{"formula": "LaCoC2", "sg": "Amm2", "xc": "PBE", "formation energy per atom [eV/atom]": -0.26}
{"formula": "(NH2S2Cl)2(S2Cl2)(Cl2)2", "sg": "C2", "xc": "r2SCAN+rVV10", "formation energy per atom [eV/atom]": -0.20}
{"formula": "tetragonal Tl₃CrCl₅", "sg": "P4bm", "xc": "r2SCAN+U+rVV10", "formation energy per atom [eV/atom]": -1.20}
{"formula": "tetragonal V₂Pt", "sg": "I4/mmm", "xc": "r2SCAN", "formation energy per atom [eV/atom]": -0.39}
{"formula": "orthorhombic MgMn₄Ni₅", "sg": "Cmmm", "xc": "r2SCAN+rVV10", "formation energy per atom [eV/atom]": -0.11}
{"formula": "triclinic (Se₇S)(SCl₂)(SeCl₂)", "sg": "P1", "xc": "r2SCAN+rVV10", "formation energy per atom [eV/atom]": -0.11}
{"formula": "orthorhombic CsAgNd₂Te₄", "sg": "Cmcm", "xc": "PBE", "formation energy per atom [eV/atom]": -1.19}
{"formula": "monoclinic TaVO₄", "sg": "P2₁/c", "xc": "r2SCAN+rVV10", "formation energy per atom [eV/atom]": -2.98}
{"formula": "xenotime YPO4", "sg": "I41/amd", "xc": "PBE", "formation energy per atom [eV/atom]": -3.02}
{"formula": "hexagonal TcAl₂", "sg": "P6₄22", "xc": "r2SCAN", "formation energy per atom [eV/atom]": -0.48}
{"formula": "monoclinic Ta₄V₂N₃", "sg": "C2/m", "xc": "PBEsol", "formation energy per atom [eV/atom]": -1.04}
{"formula": "tetragonal Lu₂Sn₃Ge", "sg": "I4₁md", "xc": "r2SCAN", "formation energy per atom [eV/atom]": -0.51}
{"formula": "K3PtH5", "sg": "P4/mbm", "xc": "r2SCAN", "formation energy per atom [eV/atom]": -0.44}
{"formula": "orthorhombic Gd₂Pt₂Zn", "sg": "Cmmm", "xc": "r2SCAN", "formation energy per atom [eV/atom]": -0.99}
{"formula": "tetragonal PbLu₂Se₄", "sg": "I4̄m2", "xc": "r2SCAN+rVV10", "formation energy per atom [eV/atom]": -1.57}
{"formula": "Li2SrMn2N2", "sg": "I41/amd", "xc": "r2SCAN", "formation energy per atom [eV/atom]": -0.60}